a short-circuited W(110)/Hf0.5Zr0.5O2(001)/W(110) capacitor with a polar Pca2_1 film (8 cation planes thick, ordered alloy, bcc W strained to fit the film, abrupt single-domain model, polarization counted from cubic fluorite, with 1/2 O removed for each outermost cation at its top interface, polarized away from the top interface) was studied in r2SCAN+rVV10 (remark: not checked against measurements; includes any change in the interface's reconstruction), where its relative formation energy ΔE_f (stoichiometric interface as zero, O2 reservoir at 0 K, uncorrected) equals 4.48 eV per O removed.
Within r2SCAN+rVV10, a short-circuited Ru(0001)/Hf0.5Zr0.5O2(111)/Ru(0001) capacitor with a polar Pca2_1 film (6 cation planes thick, ordered alloy, hcp Ru strained to fit the film, abrupt single-domain model, polarization counted from cubic fluorite, with 1 O removed for each outermost cation at its top interface, polarized toward the top interface) (remark: not checked against measurements; includes any change in the interface's reconstruction) is found to have a relative formation energy ΔE_f (stoichiometric interface as zero, O2 reservoir at 0 K, uncorrected) of 4.40 eV per O removed.
the TiN/o-Hf0.5Zr0.5O2/TiN stack in short circuit ((001)-oriented Pca2_1 film, Ti-terminated (111) electrodes) (8 cation planes thick, ordered alloy, rock-salt TiN strained to fit the film, abrupt single-domain model, polarization counted from cubic fluorite, with 1 O removed for each outermost cation at its top interface, polarized away from the top interface) was studied in spin-polarized r2SCAN+rVV10 on geometries relaxed without spin (remark: not checked against measurements; an energy is sensitive to spin; the film became distorted at an interface; the reference film became distorted at an interface; includes any change in the interface's reconstruction), where its relative formation energy ΔE_f (stoichiometric interface as zero, O2 reservoir at 0 K, uncorrected) equals 5.70 eV per O removed.